Computed values

PBE gives Cd3SSeTe (space group Imm2) a V/N of 30.6 Å³ per atom.